Compound  Case  Functional  Remark  Result
parallel bilayer of GaSe-type GaTe in AbbA AbbA stacking  stacking listed bottom to top, anions in uppercase  optB86b-vdW  not checked against measurements; sensitive to the choice of valence shells  stacking energy relative to AbbA BccB 90.35 meV per unit cell; interlayer separation measured between the facing planes of atoms 4.210 Å
a parallel bilayer of GaSe-type AlTe in AbbA AbbA stacking  sites lettered from the bottom, anions in capitals  HSE06-D3(BJ) on r2SCAN+rVV10 geometries  not checked against measurements; sensitive to the layer spacing, which this method didn't relax  stacking energy relative to AbbA BccB 129.74 meV per unit cell